First-principles data

When the carbon-magnesium pair (C_Si–Mg_Si) in β-silicon nitride (charge state -1, C1 symmetry) is calculated with RPBE at r2SCAN's lattice (remark: further local modes may be missing), the minimum C-N bond distance at the defect site is 1.323 angstrom.